First-principles data

r²SCAN+U run on CuMnO2 (space group C2/m) finished: shear modulus of elasticity = 45 GPa, E = 122 GPa
r²SCAN+rVV10 run on Ca3TeSeS (space group P63mc) finished: shear modulus of elasticity = 35 GPa, E = 86 GPa
r²SCAN+U run on Fe2O(PO4) (space group Pnma) finished: shear modulus of elasticity = 52 GPa, E = 138 GPa
r²SCAN+U+rVV10 run on triclinic ordered W0.5Mo0.5O3 (space group P-1, #2) finished: shear modulus of elasticity = 52 GPa, E = 115 GPa
r²SCAN+rVV10 run on orthorhombic Na2HI (space group Cmcm, #63) finished: shear modulus of elasticity = 11 GPa, E = 27 GPa
DFT-r2SCAN run on Th2Hf3 (space group Pbcm) finished: shear modulus of elasticity = 47 GPa, E = 116 GPa
DFT-r2SCAN run on cubic Ir8Ni15B6 (space group Fm-3m, #225) finished: shear modulus of elasticity = 52 GPa, E = 146 GPa
DFT-r2SCAN run on trigonal GaHfMgScB5 (space group P-3m1, #164) finished: shear modulus of elasticity = 108 GPa, E = 263 GPa
DFT-r2SCAN run on tetragonal NbCuO4 (space group I41md, #109) finished: shear modulus of elasticity = 83 GPa, E = 219 GPa
DFT-r2SCAN run on Ce3Zr9C8N4 (space group Pmm2) finished: shear modulus of elasticity = 137 GPa, E = 334 GPa
DFT-r2SCAN run on Y2HfS5 (space group C2/m) finished: shear modulus of elasticity = 25 GPa, E = 62 GPa
r²SCAN+U run on monoclinic MnHgTe3O12 (space group P21/c, #14) finished: shear modulus of elasticity = 29 GPa, E = 75 GPa
r²SCAN+rVV10 run on NaYTe2 (space group R-3m) finished: shear modulus of elasticity = 22 GPa, E = 54 GPa
DFT-PBEsol run on triclinic NbSb3O8 (space group P-1, #2) finished: shear modulus of elasticity = 70 GPa, E = 171 GPa
r²SCAN+U run on KCa6V4O17 (space group C2/m) finished: shear modulus of elasticity = 24 GPa, E = 64 GPa
r²SCAN+U+rVV10 run on alpha-VTeO4 finished: shear modulus of elasticity = 33 GPa, E = 80 GPa
r²SCAN+U run on Mg24CrV5O30 (space group P1) finished: shear modulus of elasticity = 117 GPa, E = 285 GPa
DFT-r2SCAN run on orthorhombic Al2Co3FeThY (space group Pmma, #51) finished: shear modulus of elasticity = 37 GPa, E = 97 GPa
r²SCAN+U run on orthorhombic CdIr5NiMgB2 (space group Cmmm, #65) finished: shear modulus of elasticity = 89 GPa, E = 237 GPa
DFT-r2SCAN run on hexagonal PbNb12MgSi4C6 (space group P-6, #174) finished: shear modulus of elasticity = 94 GPa, E = 242 GPa
DFT-r2SCAN run on cubic ordered Na0.25Li0.75F (space group Pm-3m, #221) finished: shear modulus of elasticity = 49 GPa, E = 118 GPa
DFT-r2SCAN run on RbBaTaNb4O9 (space group P4mm) finished: shear modulus of elasticity = 119 GPa, E = 297 GPa
DFT-r2SCAN run on rhombohedral Ni3WP12 (space group R-3, #148) finished: shear modulus of elasticity = 84 GPa, E = 207 GPa
r²SCAN+rVV10 run on orthorhombic Ir2SrP2 (space group Pnma, #62) finished: shear modulus of elasticity = 86 GPa, E = 209 GPa
DFT-r2SCAN run on MnP-type palladium monosilicide (space group Pnma, #62) finished: shear modulus of elasticity = 67 GPa, E = 176 GPa
DFT-r2SCAN run on SrLa16Au24Al7 (space group Cm) finished: shear modulus of elasticity = 22 GPa, E = 59 GPa
r²SCAN+rVV10 run on triclinic AlIn3Cu4Se8 (space group P1, #1) finished: shear modulus of elasticity = 25 GPa, E = 66 GPa
DFT-r2SCAN run on orthorhombic Ru5Si4 (space group Pnma, #62) finished: shear modulus of elasticity = 113 GPa, E = 295 GPa
DFT-r2SCAN run on monoclinic Sc5TlO8 (space group C2/m, #12) finished: shear modulus of elasticity = 52 GPa, E = 134 GPa
r²SCAN+U+rVV10 run on rhombohedral RbNi2GeO7As (space group R-3, #148) finished: shear modulus of elasticity = 39 GPa, E = 103 GPa
DFT-r2SCAN run on cubic NiFe3Zr2 (space group P-43m, #215) finished: shear modulus of elasticity = 75 GPa, E = 190 GPa
r²SCAN+rVV10 run on trigonal ordered SnSe0.75S1.25 (space group P3m1, #156) finished: shear modulus of elasticity = 21 GPa, E = 53 GPa